Calculated properties

PBE run on TaNbO₅ [Pm], -0.75% uniaxial deformation along [100] finished: distance from oxygen to the furthest atom in its first coordination sphere = 2.198 Å, mean transverse normal strain = 0.230 %
PBE run on SrCaTi2O6 [Cmcm] finished: distance from oxygen to the furthest atom in its first coordination sphere = 1.987 Å
PBEsol run on TiSe₂O₆ [P2₁/c], +1.6% (001) biaxial strain finished: distance from oxygen to the furthest atom in its first coordination sphere = 1.927 Å
r2SCAN run on Na₂H₈AsPO₁₀ [Pm], at 6 GPa finished: distance from oxygen to the furthest atom in its first coordination sphere = 1.739 Å, ΔV/V0 = -11.40 %
PBE run on WGe₂SiO₈ [Immm] finished: distance from oxygen to the furthest atom in its first coordination sphere = 2.023 Å
r²SCAN+D3(BJ) run on Sn7ZnO8 [Pmm2] finished: distance from oxygen to the furthest atom in its first coordination sphere = 2.244 Å
r2SCAN run on TaVMoO8 [Cm], at 2.5 GPa finished: distance from oxygen to the furthest atom in its first coordination sphere = 2.102 Å, ΔV/V0 = -1.625 %
PBE run on LiAlW₂O₈ [P2], -1.5% (100) biaxial strain finished: distance from oxygen to the furthest atom in its first coordination sphere = 2.074 Å, (100) out-of-plane strain = 1.096 %
PBE run on CaIrO₃ [Cmcm] finished: distance from oxygen to the furthest atom in its first coordination sphere = 2.059 Å
PBE run on ZrHf3O8 [Cmmm] finished: distance from oxygen to the furthest atom in its first coordination sphere = 2.117 Å
rev-vdW-DF2 run on W₂O₃S₃ [Cmm2], at 4 GPa finished: distance from oxygen to the furthest atom in its first coordination sphere = 1.886 Å, ΔV/V0 = -15.27 %
PBE run on VO2(B) [C2/m], +1% biaxial strain in the (100) plane finished: distance from oxygen to the furthest atom in its first coordination sphere = 2.079 Å, (100) out-of-plane strain = -1.107 %
PBE run on ordered Hf₀.₂₅Zr₀.₇₅O₂ [Pmmm], at 6 GPa finished: distance from oxygen to the furthest atom in its first coordination sphere = 2.193 Å, ΔV/V0 = -2.335 %
PBEsol run on TiO₂-II, -0.8% uniaxial deformation along [001] finished: distance from oxygen to the furthest atom in its first coordination sphere = 2.089 Å, mean transverse normal strain = 0.269 %
PBEsol run on MgCoO₂ [Pmn2₁], +2% (010) biaxial strain finished: distance from oxygen to the furthest atom in its first coordination sphere = 1.984 Å, (010) out-of-plane strain = -2.383 %
PBEsol run on ordered W₀.₇₅Mo₀.₂₅O₃ [Pmm2], -3% uniaxial deformation along [010] finished: distance from oxygen to the furthest atom in its first coordination sphere = 1.887 Å, mean transverse normal strain = 1.113 %